DFT results

crystal & space group & method & result \\
\hline
CuAu-ordered AlGaN2 & P-4m2 & PET-OMAD-S (machine-learned potential) & shear modulus (Hill average) 106.6 GPa; Young's modulus (Hill average) 269.1 GPa; highest zone-centre vibration of the computed cell 696.1 cm⁻¹; Poisson's ratio (Hill average) 0.262; longitudinal speed of sound in a polycrystal 8.349 km/s; transverse speed of sound in a polycrystal 4.745 km/s \\
Ba1 F1 Ge1 & R-3m, #166 & SevenNet-l3i5 (machine-learned potential) & shear modulus (Hill average) 14.19 GPa; Young's modulus (Hill average) 38.63 GPa; Poisson's ratio (Hill average) 0.361; longitudinal speed of sound in a polycrystal 3.619 km/s; transverse speed of sound in a polycrystal 1.689 km/s; elastic Debye temperature 192.4 K \\
Co2 Fe1 Sn1 & P4/mmm, #123 & PET-OMat-S (machine-learned potential) & shear modulus (Hill average) 51.90 GPa; Young's modulus (Hill average) 139.4 GPa; elastic constant C11 224.8 GPa; elastic constant C12 67.13 GPa; elastic constant C13 145.8 GPa; elastic constant C33 187.4 GPa \\
Ca1 O5 Sr4 & I4/m, #87 & rigid-ion Morse (force field) & shear modulus (Hill average) 44.96 GPa; Young's modulus (Hill average) 114.1 GPa; elastic constant C11 167.6 GPa; elastic constant C12 48.16 GPa; elastic constant C13 31.17 GPa; elastic constant C33 182.4 GPa \\